DFT results

CuZn2AlTe4 (I-42m)
functional: HSE06
theoretical E_g (direct): 2.19 eV